Computed values

La6RhSb2 (space group P31m), Pb substituting for Sb, 1 in 6
functional: OFR2
remark: doubtful: it includes the strain energy of another functional's geometry
ΔE_sub: 1.27 eV

InSiTe₃ (space group C2/m), two-dimensional crystal, 2 ML
functional: rVV10
electron affinity (EA): 4.78 eV